Within r2SCAN, the (0 0 1) facet of juangodoyite Na2Cu(CO3)2 (space group P21/c, no. 14) (NaO-terminated, with CO beneath) is found to have a Δz of surface O (positive away from the slab center) of -0.17 Å and a Δz of surface Na (positive away from the slab center) of -0.53 Å.